Formula  Space group  Theory  Result
AuInCl4  I-4  r2SCAN+rVV10  formation energy -0.88 eV/atom
AgMnS2  P63/mmc  DFT-r2SCAN  mean Bader basin volume (Ag) 24.7 Å³; mean Bader basin volume (Mn) 9.9 Å³; mean Bader basin volume (S) 22.9 Å³
La2Cu3Zn4Al  P-4m2  DFT-r2SCAN  interband ε2 (0.5 eV) 126; interband ε2 (0.75 eV) 60; interband ε2 (1 eV) 34; interband ε2 (1.25 eV) 22; interband ε2 (1.5 eV) 16; interband ε2 (2 eV) 12
Cs2Ge2S5  C2/c  r2SCAN with spin–orbit coupling  valence spin splitting 0.00 meV; valence spin splitting coefficient α 0.00 eV Å; conduction spin splitting 0.00 meV; conduction spin splitting coefficient α 0.00 eV Å
Zr4Nb2C3Bi3  C2/c  DFT-r2SCAN  states at the Fermi level per eV per atom of its element (Zr 4d) 0.68; states at the Fermi level per eV per atom of its element (Nb 4d) 0.79; states at the Fermi level per eV per atom of its element (C 2p) 0.078; states at the Fermi level per eV per atom of its element (Bi 6s) 0.017; states at the Fermi level per eV per atom of its element (Bi 6p) 0.43
NbIrSe4  Cm  r2SCAN+rVV10  shear modulus 21.4 GPa; Young's modulus 55.5 GPa; Poisson ratio 0.30; density 7.60 g/cm³; hydrostatic bulk modulus 33.1 GPa; universal anisotropy index 14
BaSrZnWO6  F-43m  DFT-r2SCAN  electrons per atom (filled shells, Ba 5p) 5.9; band centre from the valence band top (filled shells, Ba 5p) -10.23 eV; electrons per atom (filled shells, Zn 3d) 9.9; band centre from the valence band top (filled shells, Zn 3d) -4.08 eV; electrons per atom (filled shells, W 5d) 3.1; band centre from the valence band top (filled shells, W 5d) -4.21 eV
TaNb6W  Amm2  DFT-r2SCAN  electrons per atom (filled shells, Ta 5d) 3.9; band centre from the Fermi level (filled shells, Ta 5d) -1.71 eV; electrons per atom (filled shells, Nb 4d) 4.3; band centre from the Fermi level (filled shells, Nb 4d) -1.73 eV; electrons per atom (filled shells, W 5d) 4.9; band centre from the Fermi level (filled shells, W 5d) -1.87 eV
SrCo6As4  P-6m2  DFT-r2SCAN  states at the Fermi level per eV per atom of its element (Sr 4d) 0.15; states at the Fermi level per eV per atom of its element (Co 3d) 0.80; states at the Fermi level per eV per atom of its element (As 4s) 0.029; states at the Fermi level per eV per atom of its element (As 4p) 0.23
Ca4MgSe5  R-3m  r2SCAN+rVV10  bulk modulus 56 GPa
C13H14N2O3  P-1  r2SCAN+rVV10  energy above hull 220 meV/atom; cohesive energy 4.92 eV/atom; density 1.43 g/cm³
Lu(SeO3)F  P21/c  DFT-r2SCAN  shear modulus 49.9 GPa; Young's modulus 122 GPa; Poisson ratio 0.23; density 6.85 g/cm³; hydrostatic bulk modulus 70.4 GPa; universal anisotropy index 0.63